{"compound": "BaAl2HfO6", "space_group": "P4/mmm, tetragonal", "system": "same cell size and shape as SrAl2HfO6", "method": "LDA (VWN)", "calculated direct gap Eg,dir [eV]": 2.560}